First-principles data

* trigonal Sn2AgAu3In2Bi2 (P3m1, #156): DFT-r2SCAN (remark: doubtful: the cell and its end members may not have kept one structure) energy of mixing from SnAu2InBi and SnAg2InBi in the P3m1 structure -0.364 meV/atom